formula & method & remark & result \\
\hline
gas-phase reaction Si(OMe)4 + NH3 → Si(NH2)(OMe)3 + MeOH & CCSD(T)//PBE0-D3(BJ) & not checked against measurements & reaction enthalpy at 298 K 51.5 kJ/mol \\
the aqueous equilibrium [RuO(OH)4] ⇌ [RuO3(OH)(H2O)]⁻ + H⁺ & ωB97M-V/SMD//B3LYP-D4 with 12 explicit outer waters & this method missed its lab check; the method's mean absolute error on like measurements is 1.6 log units; a structure keeps a stray imaginary mode & pKa at 25 °C 4.6; standard Gibbs energy of reaction at 25 °C 26.1 kJ/mol \\